When Al2V5 (space group C2/m) is calculated with r²SCAN, the magnetization M is 0.00 μB/atom.

We ran r²SCAN+U on U2CeK3O9 (space group P3m1) and found that its magnetization M is 0.07 μB/atom.

We ran r²SCAN+rVV10 on OsKOCl4 (space group C2/m) and found that its magnetization M is 0.00 μB/atom.

When AlY2La (space group Amm2) is calculated with r²SCAN, the magnetization M is 0.07 μB/atom.

When Sr2ScZrO6 (space group C2/m) is calculated with r²SCAN, the magnetization M is 0.10 μB/atom.

We ran r²SCAN on PuKCsF6 (space group P-31c) and found that its magnetization M is 0.44 μB/atom.

When Al3AuTi2 (space group P6_3/mmc) is calculated with r²SCAN, the magnetization M is 0.27 μB/atom.

When SrCa3Pu2N6 (space group C2/m) is calculated with r²SCAN, the magnetization M is 0.50 μB/atom.

When Tl2Mn2CrS6 (space group C2/m) is calculated with r²SCAN, the magnetization M is 0.91 μB/atom.

When KU(BO3)2 (space group R-3) is calculated with r²SCAN+U, the magnetization M is 0.10 μB/atom.

When Ni(NO3)2·2H2O (space group P2_1/c) is calculated with r²SCAN+U+rVV10, the magnetization M is 0.13 μB/atom.

We ran r²SCAN on Ga2Ca5Ge (space group I4/mcm) and found that its magnetization M is 0.08 μB/atom.